{"compound": "α-cristobalite SiO2(101) with 4.9 single silanols per nm²", "system": "reaction O-SiCl3* + OH → O-SiCl2(OH)* + Cl (ligand's substitution by a radical; following O-H* + SiCl4 → O-SiCl3* + HCl; the grafted Si is bonded to one O of the surface), 1.63 nm² cell", "method": "transition-state theory on HSE06-D3(BJ)//r2SCAN+rVV10 with a ωB97M-V cluster correction", "remark": "not checked against measurements; a barrierless path may exist; a lower path may exist", "log10 of the gas-surface reaction rate per available site (s⁻¹) at a reactant partial pressure of 1 Torr and 100 °C": 1.4, "log10 of the gas-surface reaction rate per available site (s⁻¹) at a reactant partial pressure of 1 Torr and 200 °C": 1.7, "log10 of the gas-surface reaction rate per available site (s⁻¹) at a reactant partial pressure of 1 Torr and 300 °C": 1.9, "log10 of the gas-surface reaction rate per available site (s⁻¹) at a reactant partial pressure of 1 Torr and 400 °C": 2.1}
{"compound": "hydrogen-passivated Ge(100)-2×1 surface with one hydrogen atom on each dimer atom", "system": "etch step (*Ge)2(*GeH)Ge(OCH3) + H2O(g) → (*Ge)2Ge(OCH3)(OH) + *GeH2 (H2O breaking the Ge-Ge dimer bond), simulation cell of 1.28 nm²", "method": "transition-state theory on HSE06-D3(BJ)//r2SCAN+rVV10", "remark": "r2SCAN+rVV10 missed its lab check on barriers", "log10 of the forward rate per vacant site (s⁻¹) from the gas at a reactant partial pressure of 1 Torr and 25 °C": -13.9, "log10 of the forward rate per vacant site (s⁻¹) from the gas at a reactant partial pressure of 1 Torr and 250 °C": -6.7, "log10 of the forward rate per vacant site (s⁻¹) from the gas at a reactant partial pressure of 1 Torr and 600 °C": -2.7, "base-10 logarithm of the first-order rate constant in s⁻¹ for reaction of the adsorbed reactant at 25 °C": -9.9, "base-10 logarithm of the first-order rate constant in s⁻¹ for reaction of the adsorbed reactant at 250 °C": -0.5, "base-10 logarithm of the first-order rate constant in s⁻¹ for reaction of the adsorbed reactant at 600 °C": 4.5}